Computed values

compound; case; method; remark; ¹⁷O quadrupole coupling constant (C_Q) [MHz]
InGaZnO4 in a low-density amorphous state at 5.24 g/cm³; O atom (bonded to 2 In and 1 Ga at 1.83 to 2.13 Å), defect-free, quenched sample 4; HSE06 on r2SCAN geometries; "such values missed their lab check; a learned potential made the glass"; 5.41